Simulation summary

formula  symmetry  theory  result
AgCu2SbS4  I-42m  r2SCAN+rVV10  free path beyond which half of the heat is carried at 300 K by the Boltzmann equation in r2SCAN 11.2 nm; share of the heat-carrying phonons' scattering that is by four-phonon collisions at 300 K by the Boltzmann equation in r2SCAN 35.4 %
CaB4  No. 62  DFT-r2SCAN  calculated band gap 0.00 eV
Ge2SeS  No. 11  r2SCAN+rVV10  net magnetic moment 0.00 μB per atom
ZrNi4In  No. 216  Meep, on r2SCAN  contrast of the mask's dense lines 93.4 %; mask's difference in best focus between two pitches 12.2 nm
3R-YCuO2  -  Boltzmann equation in the hybrid HSE06  share of the lattice thermal conductivity that is tunnelling between modes at 300 K by the Boltzmann equation in HSE06 0.45 %; mean width of the phonons, as a share of their frequency, in HSE06 at 300 K 1.5 %
Ba5Bi3O  No. 69  DFT-HSE06  volume 39.2 Å³ per atom
ThCoC2  No. 38  r2SCAN, from the optical spectrum  plasma energy of the free electrons 3.02 eV
SnTe3  P4/mmm  r2SCAN+rVV10  formation energy -0.09 eV per atom